Computed values

Compound; Space group; System; Theory; Theoretical band-gap energy [eV]
Pb2HfTiO6; Pmm2; +2% uniaxial strain along [010]; SCAN; 2.70
orthorhombic Y2PF3; Cmmm; P = 2 GPa; GLLB-SC; 2.81
niningerite (magnesium sulphide); -; (001) in-plane biaxial strain of -1%; DFT (PBEsol); 2.69
CdZnW2O8; P2; +4.5% shear strain between [001] and [010]; mBJ; 3.88